DFT results

With BEEF-vdW, we obtain for the (001) surface of La2WN4 (space group Fddd) (6.6 Å film) an IP of 5.16 eV.